C8H13BaCoNO10 in P-1 by r2SCAN+U+rVV10 => Co local moment 2.57 μB